First-principles data

When Ni$_3$Co$_2$Te$_8$ [C2/m, no. 12] is calculated with r2SCAN, the mean Ni Bader volume is 12.6 Å^3, the mean Co Bader volume is 12.2 Å^3 and the mean Te Bader volume is 29.9 Å^3. We ran r2SCAN on K$_3$Ag$_2$HP$_4$O$_{14}$ [P-1, no. 2] and found that its formation energy per atom is -1.99 eV atom⁻¹. When TaNbVO$_6$ [P-31c, no. 163] is calculated with r2SCAN+U, the modulus of rigidity (G) is 114 GPa, the E-modulus is 292 GPa, the Poisson's coefficient ν is 0.28, the density ρ is 6.95 g/cc, the bulk modulus B is 220 GPa and the universal anisotropy index A^U is 0.47. When TaPdPt4 [C2/m] is calculated with r2SCAN, the DOS(E$_F$) is 0.56 per eV per atom. When BiSiTe$_3$ [P-31m, no. 162] is calculated with HSE06 + SOC, the m$_e$* (lightest direction) is 0.10 mₑ, the electron effective mass along the heaviest direction is 0.55 mₑ, the n-type DOS effective mass is 0.15 mₑ, the CB effective density of states at room temperature is 1.5e+18 per cm³, the hole mass is 0.39 mₑ and the smallest principal hole effective mass is 0.34 mₑ. When ZrAt2Br [Cmcm] is calculated with HSE06, the calculated band gap in the presence of spin-orbit coupling is 0.00 eV. When Sr$_3$MgSb$_2$O$_9$ [P-3m1, no. 164] is calculated with HSE06, the calculated band gap is 2.99 eV. When Ba3Sn [P63/m] is calculated with r2SCAN, the elastic stiffness constant C$_{11}$ is 13.9 GPa, the elastic stiffness constant C$_{12}$ is 5.3 GPa, the elastic stiffness constant C$_{13}$ is 14.1 GPa, the elastic stiffness constant C$_{33}$ is 32.6 GPa and the elastic stiffness constant C$_{44}$ is 14.4 GPa.